Computed values

When Fe on Ga's site in wurtzite GaN [P63mc] (charge 0, spin 5/2, about C3v symmetry, nucleus: Ga with 4 N at 1.95 to 1.96 Å, 5.19 Å from the atom with the most spin) is calculated with DFT-HSE06 (remark: the isotropic part lacks core polarization), the isotropic hyperfine parameter a(⁶⁹Ga) is -0.70 MHz and the Ga-69 dipolar hyperfine constant A$_{dip}$ (A∥ = A$_{iso}$ + 2A_dip) is 0.13 MHz.